Simulation summary

Al3Lu (Pm-3m) was studied in r2SCAN + defect scattering theory (remark: not checked against measurements; this defect holds the excess only above a site fraction of about 7e-08 at 400 °C), where its ρ0 per at.% excess Lu (dilute limit, Lu_Al antisites) equals 17.1 uOhm cm.